First-principles data

## InAlB2SbP3 (Pmm2)
BLYP results
remark: doubtful: it includes the strain energy of another functional's geometry
energy relative to the composition-weighted average of InAlB2P4 and InAlB2Sb4 in their Pmm2 forms: 41.47 meV/atom